[ωB97M-V/SMD//B3LYP-D4] the aqueous cleavage of the In-P bond of InCl2(H2O)-PH2 (a cluster model of InP) by water, 3 further explicit waters, in pure water, hydrolysis (remark: this method missed its lab check; includes the metal's uptake of water; the metal may hold too few waters): electronic energy of the pre-reaction complex with respect to the separated reactants = -44.9 kJ mol⁻¹, electronic energy of the first transition state relative to the separated reactants (H transfer) = 42.9 kJ/mol, electronic energy of the intermediate relative to the separated reactants (with the bond whole and no new group other than water on the metal) = -24.4 kJ/mol, ΔE(TS2, In–P cleavage) relative to separated reactants = -13.3 kJ mol⁻¹, electronic energy ΔE of the product complex referenced to the free reactants = -14.3 kJ mol⁻¹